Computed values

PBEsol + Landauer transport run on Sc at the (10-12)[1-210] symmetric tilt grain boundary in hcp Ru, taking the place of ruthenium atoms, 5.84 solute atoms per square nanometre (remark: the same calculation in r2SCAN missed its lab check on pure metals' clean boundaries; may not be converged) finished: increase in resistance-area product over the clean boundary = 0.109 fΩ m², RA = 0.653 fΩ m², average electron reflection coefficient = 53.1 %, Landauer G/A = 0.8126 ×10¹⁵ S/m²